First-principles data

| crystal | symmetry | system | method | work function φ [eV] |
|---|---|---|---|---|
| V3C | No. 63 | (021) face | r2SCAN | 4.34 |